Calculated properties

Calculations on the impurity-diffusion jump of one germanium atom into a neighboring gold vacancy in cubic Au (Fm-3m) (d = 2.92 Å, Δ(x, y, z) = (0, 0.5, 0.5) in fractional coordinates) with r2SCAN + a wind-force scattering model (remark: this method missed its lab check) yield an electron-wind coefficient K, the wind's effective charge times the resistivity (negative if pushed along the electron flow) (current along the jump) of -393 μΩ cm.